Calculated properties

sinoite (disilicon dinitride oxide), Zn_Si center, spin magnetic moments of 3 and 2 μB in charge states +1 and 0, respectively, metastable in charge state 0 by r2SCAN (remark: the spin is unsure; such energies were too low in their lab check) => vertical emission energy for radiative electron capture at charge state +1 5.05 eV, vertical optical ionization energy, hole to the valence band, initial charge state +1 0.58 eV